Q: What does GFN1-xTB (tight binding) give for GeBi4Te7 (space group P-3m1) (uniaxial strain ε = +1.2% along [11-20])?
A: The V/N is 28.9 Å3/atom.

Q: What does PBE give for TaMnB2 (space group Amm2)?
A: The magnetization M is 0.47 μ_B/atom.